Simulation summary

A neutral As-site vacancy (VAs) (3-fold site) in LaAs5 (space group P21/m) (supercell of 36 atoms) was studied in r²SCAN, where its maximum host-atom displacement equals 2.007 Å. cubic antiperovskite Sr3SnO was studied in GGA-PBEsol, where its V/N equals 26.6 A^3/atom. A W dopant on a Nb site (W_Nb) (site 1 of 2) in ZrNb2VN4 (space group Pmm2) (sublattice concentration 1/8) was studied in r²SCAN, where its electronic DOS in a window of about ±0.4 eV centered on the Fermi energy equals 0.361 states/eV per atom. Within GGA-PBEsol, Zr2Ge (101) (space group I4/mcm) (8.3 Å thick film) is found to have an electronic DOS in a window of about ±0.2 eV centered on the Fermi energy of 0.887 states/eV per atom. A Ge dopant on an In site (GeIn) in Sc3InGaN5 (space group R3m) (sublattice concentration 1/4) was studied in DFT-LDA (remark: doubtful: it includes the strain energy of another functional's geometry), where its energy of substitution equals -0.07 eV. Pt3Ag2 (110) (space group I4/mmm) (5.9 Å thick film) was studied in r2SCAN+D3(BJ)+SOC, where its vacuum work function equals 5.01 eV. Within M06-SX, a Bi dopant on a Se site (BiSe) (site 3 of 4) in Ga8Te3Se4S (space group P1) (sublattice concentration 1/8) (remark: doubtful) is found to have a cell spin magnetic moment of 0.500 μ_B and a maximum local spin moment of 0.147 μ_B. Ce2SO3 (space group Pn-3m) was studied in r²SCAN, where its calculated electronic band gap equals 1.55 eV. Experiment gives CaF2 (fluorite, Fm-3m) a surface energy of 0.45 J/m² (controlled cleavage). α-CaF2 (311) (4.9 Å thick film) was studied in r²SCAN, where its γ_surf equals 1.16 J/m². Within r2SCAN+SOC, a Mg dopant on an In site (MgIn) in L12 Pt3In (space group Pm-3m) (sublattice concentration 1/8) is found to have an electronic DOS in a window of about ±0.4 eV centered on the Fermi energy of 0.683 states/eV per atom. A neutral Zr vacancy in a sheet of Zr2TiS6 (27-atom cell) was studied in MS2 (remark: doubtful), where its electron affinity χ equals 5.47 eV. Within GGA-PBEsol, a (110) surface slab of CeAl (~9 Å thick, outermost Ce replaced by La) is found to have an average nearest-neighbour interatomic distance of 2.836 Å, a geometric thickness (center to center of the outermost atoms) of 7.460 Å and a separation between a replacement atom and the closest atom in the rest of the thin film of 3.037 Å. Within r2SCAN+rVV10, RhIn2 (space group P4/mmm) is found to have an electronic DOS in a window of about ±0.4 eV centered on the Fermi energy of 0.461 states/eV per atom. Within OFR2, the (110) surface of ScAgZn2 (space group Fm-3m) (18.0 Å film) (remark: doubtful: it includes the strain energy of another functional's geometry) is found to have a γ_surf of 1.29 J/m². Sc4CNO2 (100) (space group I4/mmm) (6.7 Å thick film) was studied in GGA-PBEsol, where its electronic DOS in a window of about ±0.2 eV centered on the Fermi energy equals 0.204 states/eV per atom. Within HSE, a Ca dopant on an Y site (CaY) (14-fold site) in Y5Ir3 (space group P63/mcm) (sublattice concentration 1/20) is found to have an energy of substitution of 0.75 eV. Within DFT-LDA, Zr2Nb3Fe (space group R-3m) is found to have an electronic DOS in a window of about ±0.4 eV centered on the Fermi energy of 0.941 states/eV per atom. Within vdW-DF-C09, the (110) surface of Pd2Au3CuSn6 (space group C2/m) (4.1 Å film) is found to have an electronic DOS in a window of about ±0.2 eV centered on the Fermi energy of 0.519 states/eV per atom. Hf5Rh4Cu (110) (space group P4/mmm) (9.2 Å thick film) was studied in HISS, where its electronic DOS in a window of about ±0.2 eV centered on the Fermi energy equals 0.430 states/eV per atom. A (11-20) film of RhPd (about 10 Å thick, with Pt for the outermost Pd) was studied in r²SCAN, where its electronic DOS in a window of about ±0.2 eV centered on the Fermi energy equals 1.673 states/eV per atom. Within DFT-LDA, CsCuSe (space group Cmcm) is found to have a hole effective mass (harmonic mean over directions) of 0.586 m0. Within r²SCAN, ScTiPd3Au4 (space group Cm) is found to have a mean separation ⟨d⟩ between scandium and its 12 closest neighbors of 2.871 Å and a mean separation ⟨d⟩ between titanium and its 12 closest neighbors of 2.828 Å. Within r2SCAN+SOC, the (001) surface of ScPtIn2 (space group Cmcm) (15.1 Å film) is found to have an electronic DOS in a window of about ±0.2 eV centered on the Fermi energy of 0.468 states/eV per atom. Within HSE06+D3, SrMgBiI (space group R-3m) is found to have an a-axis length of 4.782 Å, a unit-cell parameter c of 45.19 Å, a ρ_calc of 4.984 g/cm^3, an average nearest-neighbour interatomic distance of 3.101 Å and a mean interlayer spacing ⟨d⟩ of 15.06 Å.